According to DFT-PBEsol, Ge<sub>2</sub>TeS<sub>2</sub> [Cc] has an elastic-constant Debye temperature T<sub>D</sub> of 117.8 K. At the DFT-PBEsol level, LaCaAuAg [F-43m] shows an elastic-constant Debye temperature T<sub>D</sub> of 190.5 K. According to DFT-PBEsol, Lu<sub>2</sub>SiSe [P4/mmm] has an elastic-constant Debye temperature T<sub>D</sub> of 282.8 K. At the DFT-PBEsol level, ZnTaN<sub>2</sub> [P4/mmm] shows an elastic-constant Debye temperature T<sub>D</sub> of 521.9 K. At the DFT-PBEsol level, WMo<sub>2</sub>Ni [I4/mmm] shows an elastic-constant Debye temperature T<sub>D</sub> of 296.3 K. According to DFT-PBEsol, NaAgHgSiSeTe<sub>3</sub> [P1] has an elastic-constant Debye temperature T<sub>D</sub> of 143.7 K. According to DFT-PBEsol, Ba<sub>4</sub>SbTe<sub>2</sub>Cl [I4/mmm] has an elastic-constant Debye temperature T<sub>D</sub> of 176.8 K. According to DFT-PBEsol, Ca<sub>3</sub>WO<sub>6</sub> [C2/m] has an elastic-constant Debye temperature T<sub>D</sub> of 469.1 K. At the DFT-PBEsol level, SrBeAsH [P3m1] shows an elastic-constant Debye temperature T<sub>D</sub> of 444.0 K. At the SevenNet-l3i5+D3(BJ) (machine-learned potential) level, CsRbLi<sub>2</sub>Zn<sub>2</sub>O<sub>4</sub> [C222] shows an elastic-constant Debye temperature T<sub>D</sub> of 317.5 K. At the DFT-PBEsol level, CaPb<sub>4</sub>Se<sub>5</sub> [I4/m] shows an elastic-constant Debye temperature T<sub>D</sub> of 215.4 K. According to DFT (r2SCAN), V<sub>2</sub>Sn [I4/mmm] has an elastic-constant Debye temperature T<sub>D</sub> of 418.3 K. According to rev-vdW-DF2, VPd<sub>2</sub>Au [P4/mmm] has an elastic-constant Debye temperature T<sub>D</sub> of 293.4 K. According to DFT-PBEsol, RhAg<sub>2</sub>Ga [P4/mmm] has an elastic-constant Debye temperature T<sub>D</sub> of 318.9 K. At the DFT-PBEsol level, Au<sub>2</sub>MgSiS<sub>4</sub> [Pmn2<sub>1</sub>] shows an elastic-constant Debye temperature T<sub>D</sub> of 200.2 K. According to DFT (r2SCAN), Ba4SSe3 [P4/mmm] has an elastic-constant Debye temperature T<sub>D</sub> of 223.6 K.